DFT results

At the the RPA on a second structure type (on r²SCAN's orbitals) level, LiAt (P63/mmc) shows a relative energy of the rock-salt form by the RPA of 18 meV per atom and an absolute RPA energy difference from the rock-salt form of 18 meV per atom.